DFT (r2SCAN) gives a neutral Si vacancy in CaNi2Si (space group P63/mmc) (Si-rich) a formation energy before geometry optimization of 3.78 eV.
r2SCAN+rVV10 predicts that a neutral vacant hydrogen site in C₂H₁₀Ce₂F₁₀N₂ (space group C2/c) (8f (0.06, 0.02, 0.64), under hydrogen-rich growth conditions) has a formation energy before geometry optimization of 2.56 eV.
DFT (r2SCAN) gives a neutral vacant titanium site in La₄O₁₂Ti₃ (space group R3̄) (Wyckoff position 6c at (0, 0, 0.42), Ti-rich limit) a formation energy before geometry optimization of 16.84 eV and a change in total magnetization of 2 μ_B.
DFT (r2SCAN) predicts that a neutral Ru vacancy in Gd2Ru2O7 (space group Fd-3m) (Ru-rich) has a formation energy before geometry optimization of 6.72 eV.
DFT (r2SCAN) predicts that a neutral vacant vanadium site in NiS₄V₂ (space group C2/m) (V-rich growth conditions) has a formation energy before geometry optimization of 4.23 eV.
DFT (r2SCAN) predicts that a neutral vacant germanium site in calcium metagermanate wollastonite (space group P1̄) (under Ge-rich conditions, 2i site with fractional coordinates 0.45, 0.77, 0.09) has a formation energy before geometry optimization of 12.26 eV and a change in total magnetization of 2 μ_B.
DFT (r2SCAN) predicts that a neutral vacant gallium site in Cu₃Ga₂O₁₈Se₆ (space group P2₁/c) (Ga-rich growth conditions) has a formation energy before geometry optimization of 10.66 eV.
DFT (r2SCAN) predicts that a neutral vacant calcium site in monticellite (calcium magnesium orthosilicate) (space group Pnma) (Ca-rich growth conditions) has a formation energy before geometry optimization of 12.06 eV.